Compound, System, Functional, Remark, Result
gaseous Ir(acac), name: (acetylacetonato)iridium, r²SCAN-D4//ωB97X-D3(BJ), "not checked against measurements; a ground state's spin is unsure; an electronic state is unsure; not a one-electron transition, so may not be a spectrum's first strong band", vertical detachment energy of the anion 1.54 eV
gaseous IrI(CO), name: carbonyliodoiridium, PBE0-D3(BJ)//ωB97X-D3(BJ), "not checked against measurements; probably a little low, as the bonds to iodine come out too short", vertical detachment energy of the anion 3.32 eV
gaseous FeCpEt(CO), name: carbonyl(cyclopentadienyl)(ethyl)iron, r²SCAN-D4//ωB97X-D3(BJ), not checked against measurements, vertical detachment energy of the rearranged anion 1.31 eV
gaseous SiMe2Cl2, name: dichlorodimethylsilane, r²SCAN-D4//ωB97X-D3(BJ), not checked against measurements; the ion is at best metastable, vertical detachment energy of the anion 2.20 eV
gaseous FeF(CO)2, name: dicarbonylfluoroiron, B2GP-PLYP-D3(BJ)//ωB97X-D3(BJ), not checked against measurements; spin-contaminated, vertical detachment energy of the anion 2.22 eV
gaseous Zr(NH2), name: amidozirconium, B2GP-PLYP-D3(BJ)//ωB97X-D3(BJ), "not checked against measurements; spin-contaminated; not a one-electron transition, so may not be a spectrum's first strong band", vertical detachment energy of the anion 0.48 eV
gaseous GaH3(OMe2), name: (dimethyl ether)trihydridogallium, PBE0-D3(BJ)//ωB97X-D3(BJ), not checked against measurements; the ion is at best metastable, vertical photodetachment energy of the anion (loosely associated fragments) 1.13 eV
gaseous Fe(CO)4(SMe2), name: tetracarbonyl(dimethyl sulfide)iron, B2GP-PLYP-D3(BJ)//ωB97X-D3(BJ), not checked against measurements; spin-contaminated, vertical photodetachment energy of the anion (loosely associated fragments) 2.66 eV
gaseous LiH, name: lithium hydride, PBE0-D3(BJ)//ωB97X-D3(BJ), not checked against measurements; more diffuse functions might bind the anion more, vertical detachment energy of the anion 0.44 eV
gaseous HfF4(NH3), name: amminetetrafluorohafnium, PBE0-D3(BJ)//ωB97X-D3(BJ), not checked against measurements; the ion is at best metastable, vertical photodetachment energy of the anion (loosely associated fragments) 2.44 eV
gaseous TiO(OH), name: hydroxooxotitanium, B2GP-PLYP-D3(BJ)//ωB97X-D3(BJ), "not checked against measurements; a ground state's spin is unsure; not a one-electron transition, so may not be a spectrum's first strong band", vertical detachment energy of the anion 1.10 eV
gaseous S2Cl2, name: disulfur dichloride, ωB97M-V//ωB97X-D3(BJ), not checked against measurements; spin-contaminated, vertical detachment energy of the anion 3.44 eV
gaseous ZnEtF, name: ethylfluorozinc, CCSD(T)//ωB97X-D3(BJ), not checked against measurements; the ion is at best metastable, vertical detachment energy of the anion 0.91 eV
gaseous HfF2(OH)2, name: difluorodihydroxohafnium, PBE0-D3(BJ)//ωB97X-D3(BJ), not checked against measurements; the ion is at best metastable, vertical detachment energy of the anion 1.64 eV
gaseous BF(OH2), name: aquafluoroboron, CCSD(T)//ωB97X-D3(BJ), not checked against measurements, vertical photodetachment energy of the anion (loosely associated fragments) 1.22 eV
gaseous AcOEt, name: ethyl acetate, CCSD(T)//ωB97X-D3(BJ), "not checked against measurements; not a one-electron transition, so may not be a spectrum's first strong band; the ion is at best metastable", vertical photodetachment energy of the anion (loosely associated fragments) 3.96 eV